Calculated properties

## rutile TiO2 with 1 Gd for Ti and 1 interstitial H in 16 formula units, lowest arrangement found, stress-free, space group P1, the ideal rutile cell's axes a ≤ b
r2SCAN+rVV10 results
remark: not checked against measurements; the rutile cell can't hold a distortion that may lower it
lattice constant a: 4.585 Å
lattice constant b: 4.660 Å
lattice constant c: 2.998 Å
volume per formula unit: 32.02 Å³
largest deviation of a cell angle from 90°: 0.9 degrees

## A-type La2O3, C dopant on an O site, charge 0, spin 1, on the O site with 6 La at a mean 2.73 Å, about C2h symmetry, nucleus: O with 4 La at 2.36 to 2.43 Å, 4.6 Å from the atom with the most spin, mean of 4 alike
r2SCAN on HSE06 geometries results
quadrupole coupling eQVzz/h of ¹⁷O: -0.45 MHz
net spin on the atom (in its Voronoi cell): 0.003 electrons

## aqueous cleavage, by acid hydrolysis with H3O⁺, of the Sc-O bond of Sc(OH)2(H2O)-OSi(OH)3 in a cluster model of scandium silicate, 3 further explicit waters, etchant at 1 mol/L, hydrolysis
r2SCAN-D4/SMD//B3LYP-D4 results
remark: this method missed its lab check; the metal has fewer neighbors than in many solids, so may react far more easily than its film; the metal may hold too few waters; ωB97M-V's barriers on metals are below measured ones; forms with a further bridge, which can be much lower, were left out
Gibbs energy barrier at 25 °C (largest rise from the reactants or any minimum reached first): 49.7 kJ/mol
log10 of the Eyring rate per bond in s⁻¹ (25 °C, 1 mol/L of etchant): 4.1

## periclase (MgO), Sc dopant on a Mg site neighboring a Ti dopant on a Mg site, charge 0, spin 3/2, about C2v symmetry, nucleus: O with 6 Mg at 2.08 to 2.11 Å, 4.7 Å from the atom with the most spin, mean of 2 alike
DFT-HSE06 results
principal ¹⁷O hyperfine value (smallest in size): -0.41 MHz
principal ¹⁷O hyperfine value (middle in size): -0.42 MHz
principal ¹⁷O hyperfine value (largest in size): -0.79 MHz
core-polarization part of the isotropic ¹⁷O hyperfine coupling: 0.02 MHz

## a-In–Ga–Zn–O with cation ratio In:Ga:Zn = 1:4:1, O atom (bonded to 2 In, 1 Ga and 1 Zn; 3.46 Å from the defect) at an O vacancy holding one H (charge +1; as H on metal; the missing O was bonded to 2 Ga and 1 Zn; nearest metals Ga at 1.9 Å, Ga at 1.9 Å, Zn at 2.3 Å, Zn at 3.6 Å and Zn at 3.7 Å)
HSE06 on r2SCAN geometries results
remark: such values missed their lab check; a learned potential made the glass
quadrupole coupling C_Q of ¹⁷O: 3.22 MHz

## bare Si(111), with adatoms and rest atoms (2×2), Cl atom (bonded to Hf; Cl-Hf 2.37 Å; one of 2 alike) of intact adsorbed HfCl4, coverage 0.65 per nm²
r2SCAN+rVV10 results
remark: the real surface's full reconstruction is left out; partly dissociated, with a bond stretched by over 18%; at best metastable, as a reacted form is lower
height above the adsorbate-free surface's top heavy atom: 1.7 Å

## amorphous In-Ga-Zn oxide (In:Ga:Zn = 5:1:6), In atom (bonded to 6 O at 2.10 to 2.37 Å), defect-free, quenched sample 5
r2SCAN with semicore states results
remark: such values missed their lab check, which had only other elements; a learned potential made the glass
quadrupole coupling C_Q of ¹¹⁵In: -145 MHz

## hexagonal NNb (P-6m2, #187), Rh dopant on a N site, rich limits set by the pure elements or spontaneous vacancies, ignoring other compounds
PBEsol on r2SCAN geometries results
remark: not checked against measurements
solution energy (Nb-rich, Rh from bulk Rh): 6.28 eV
solution energy (N-rich, Rh from bulk Rh): 8.94 eV

## amorphous In-Ga-Zn oxide (In:Ga:Zn = 3:1:1), O atom (bonded to 4 In; 3.06 Å from the defect) at interstitial H (charge -1; as a hydroxyl; nearest metals Ga at 2.5 Å, In at 2.6 Å, In at 2.6 Å, Ga at 2.6 Å and In at 3.1 Å)
DFT-r2SCAN results
remark: not checked against measurements; a learned potential made the glass; metals trap two of the electrons, and in HSE06 such forms are almost never as stable as charge +1; without the cell's charged background, about 0.2 eV higher per unit of positive charge; with the core hole its sign may differ
initial-state O 1s binding-energy shift (relative to its element's mean in the defect-free film): 0.28 eV
initial-state O 1s binding-energy shift (relative to the same atom without the defect): 0.16 eV

## CoSi2 (Fm-3m), free-standing 1.13 nm thick (110) film, 6 atomic layers, with 5 H atoms/nm² adsorbed in an ordered layer on the top face
DFT-r2SCAN results
remark: not checked against measurements
adsorption energy per H atom (against ½ H2, negative if bound, without zero-point energy): -0.32 eV

## bare Al(111), ordered monolayer of the alcohol C12H26O (R-OH → RO* + ½ H2, R = dodecyl), 3.63 molecules per nm², 1 per cell
r2SCAN+rVV10 on rev-vdW-DF2 geometries results
remark: this kind of calculation missed its lab check; such changes were mostly too negative; a thicker slab binds a little more weakly
change in work function on coating: -1.46 eV

## splitting of surface-bound AlH into adsorbed aluminum and hydrogen atoms on Ni(111)
RPBE//rev-vdW-DF2 results
remark: this method puts whole depositions too far uphill
reaction energy (each species adsorbed separately): 0.05 eV

## V_O near the a-La2O3/a-SiO2 interface, 0.8 Å into the amorphous La2O3 from interface 2, at a site bonded to 3 La + 1 Si
DFT-HSE06 results
remark: one site in one model; the defect moves or rebonds away from this site; not converged with the cell's size; this method missed its lab check; includes rebonding
vertical level above valence band of amorphous La2O3 (charge 0 to +1): 0.46 eV
mass-weighted displacement ΔQ between the charge states (+1/0): 15.8 amu^½ Å

## zero-bias MIM junction of FE HfO2(111) (Pca2_1) with Ru(0001) on both sides, 6 cation planes thick, hcp Ru strained to fit the film, abrupt single-domain model, polarization counted from cubic fluorite, with 1/2 F added for each outermost cation at its top interface, polarized away from the top interface
RPBE on r2SCAN+rVV10 geometries results
remark: the same calculation in HSE06 missed its lab check
electron barrier (interface that the polarization points away from): 2.42 eV
electron barrier (interface that the polarization points toward): 2.19 eV
hole barrier (interface that the polarization points away from): 2.11 eV
hole barrier (interface that the polarization points toward): 2.35 eV

## monoclinic HfO2 (P2_1/c, #14), S dopant on an O site neighboring a Ti dopant on a Hf site, charge -2, spin 1, on the O site with 3 Hf at a mean 2.08 Å, about C1 symmetry
r2SCAN on HSE06 geometries results
net spin on all the Hf atoms: 0.21 electrons
net spin on all the O atoms: 0.29 electrons
net spin on all the S atoms: 0.03 electrons
net spin on all the Ti atoms: 1.48 electrons

## amorphous SiO2 with 4.1 OH per nm², band of the antisymmetric Mo-Cl stretch of Cl bonded to Mo (one mode per cell) at the reacting site after the step O-H* + (O)2MoCl3* → (O)3MoCl2* + HCl (earlier: MoCl5 binds at O-H and loses Cl as HCl, then the grafted group loses Cl as HCl to another O-H), 1.5 nm² cell
rev-vdW-DF2 results
remark: not checked against measurements; one small patch, and a learned potential made the glass; the product may have lower forms; less sure, as it couples to atoms that were held
infrared intensity (per cell, field normal to the surface): 11 km/mol